First-principles data

compound, symmetry, expt., functional, result
TiW7, "P4/mmm, No. 123", -, DFT-r2SCAN, theoretical density 17.50 g cm⁻³; energy relative to the most stable decomposition products 0 meV atom⁻¹; atomisation energy per atom 7.62 eV/atom; Fermi-level density of states 0.35 per eV per atom
Nb3VO10, "P2_1/c, No. 14", -, DFT-r2SCAN, theoretical density 4.98 g cm⁻³; energy relative to the most stable decomposition products 36 meV atom⁻¹; atomisation energy per atom 6.51 eV/atom
SnTcSb10As12Te36, Pm, -, r2SCAN+rVV10, theoretical density 6.19 g cm⁻³; energy relative to the most stable decomposition products 35 meV atom⁻¹; atomisation energy per atom 2.80 eV/atom; Fermi-level density of states 0.09 per eV per atom
Ru2GeSi, "Fm-3m, No. 225", -, DFT-r2SCAN, theoretical density 9.67 g cm⁻³; energy relative to the most stable decomposition products 59 meV atom⁻¹; atomisation energy per atom 5.69 eV/atom; Fermi-level density of states 0.15 per eV per atom
Mg2Ir, "I4/mmm, No. 139", -, DFT-r2SCAN, theoretical density 8.07 g cm⁻³; energy relative to the most stable decomposition products 16 meV atom⁻¹; atomisation energy per atom 3.87 eV/atom; Fermi-level density of states 0.29 per eV per atom
NaNb3N4, "P6_3/mmc, No. 194", -, DFT-r2SCAN, theoretical density 6.56 g cm⁻³; atomisation energy per atom 6.00 eV/atom; Fermi-level density of states 0.241 per eV per atom
Hf3Re2N, P4132, -, DFT-r2SCAN, theoretical density 16.01 g cm⁻³; energy relative to the most stable decomposition products 102 meV atom⁻¹; atomisation energy per atom 7.31 eV/atom; Fermi-level density of states 0.55 per eV per atom
Ta6Ni8Be15, Fm-3m, -, DFT-r2SCAN, theoretical density 9.35 g cm⁻³; energy relative to the most stable decomposition products -70 meV atom⁻¹; atomisation energy per atom 5.32 eV/atom; Fermi-level density of states 0.31 per eV per atom
barium lutetium tantalate (Ba2LuTaO6), "I4/m, No. 87", -, DFT-r2SCAN, theoretical density 8.16 g cm⁻³; energy relative to the most stable decomposition products -99 meV atom⁻¹; atomisation energy per atom 6.80 eV/atom
Ti2Co3Si, "P6_3/mmc, No. 194", -, DFT-PBEsol, theoretical density 6.98 g cm⁻³; energy relative to the most stable decomposition products -46 meV atom⁻¹; Fermi-level density of states 0.96 per eV per atom
lanthanum nickel carbide (LaNiC2), "Amm2, No. 38", -, DFT-r2SCAN, theoretical density 6.61 g cm⁻³; energy relative to the most stable decomposition products -33 meV atom⁻¹; atomisation energy per atom 6.30 eV/atom; Fermi-level density of states 0.51 per eV per atom
Sr5AuBi3, "P6_3/mcm, No. 193", -, r2SCAN+rVV10, theoretical density 6.75 g cm⁻³; atomisation energy per atom 3.45 eV/atom; Fermi-level density of states 0.041 per eV per atom
RbLiBaCaH6, R3, -, DFT-r2SCAN, theoretical density 2.94 g cm⁻³; atomisation energy per atom 2.54 eV/atom
Ca4SnAs4, "P2_1, No. 4", -, r2SCAN+rVV10, theoretical density 4.08 g cm⁻³; atomisation energy per atom 3.84 eV/atom
Ti8Sn15MoO48, "Cmm2, No. 35", -, DFT-HSE06, theoretical density 6.12 g cm⁻³
calcium ferrite-type magnesium aluminate, -, "MgAl2O4 (Fd-3m): cohesive energy = 6.101 eV per atom; MgAl2O4 (spinel, Fd-3m): density = 3.55 g/cm³ (given as specific gravity)", r2SCAN+rVV10, theoretical density 3.98 g cm⁻³; energy relative to the most stable decomposition products 80 meV atom⁻¹; atomisation energy per atom 6.18 eV/atom